{"compound": "Pt6AuGa", "space_group": "P4/mmm", "method": "HSE06", "density of states within about 0.4 eV of the Fermi energy [states/eV per atom]": 0.686}
{"compound": "Al6CoSi2", "space_group": "P31m, trigonal", "system": "neutral Al_{Si}, 27-atom supercell", "method": "M06-SX", "density of states within about 0.4 eV of the Fermi energy [states/eV per atom]": 0.177}
{"compound": "V5TiSb2", "space_group": "P-4m2, tetragonal", "system": "neutral v_{V} (site 1 of 2), 32-atom supercell", "method": "HSE06", "density of states within about 0.4 eV of the Fermi energy [states/eV per atom]": 0.564}
{"compound": "Pd6VTa", "space_group": "P4/mmm, tetragonal", "method": "r2SCAN", "density of states within about 0.4 eV of the Fermi energy [states/eV per atom]": 0.702, "largest local spin magnetic moment μ_spin [Bohr magnetons]": 2.150}
{"compound": "Ru4Al3B2", "space_group": "P4/mmm", "system": "neutral Al vacancy (next to 2 Al, 4 B and 8 Ru), 36-atom cell", "method": "r2SCAN+SOC", "density of states within about 0.4 eV of the Fermi energy [states/eV per atom]": 0.398}
{"compound": "Lu2In4C3At6", "space_group": "C2/m", "method": "SCAN+rVV10", "density of states within about 0.4 eV of the Fermi energy [states/eV per atom]": 0.172}
{"compound": "Au6Pd5", "space_group": "C2/m, monoclinic", "system": "Cd_{Pd} (next to 6 Au and 6 Pd), substituted fraction x = 1/15", "method": "HSE12", "density of states within about 0.4 eV of the Fermi energy [states/eV per atom]": 0.278}
{"compound": "TaNbMo2C2", "space_group": "P3m1", "system": "neutral Mo vacancy (site 2 of 2), 24-atom cell", "method": "r2SCAN", "density of states within about 0.4 eV of the Fermi energy [states/eV per atom]": 0.408}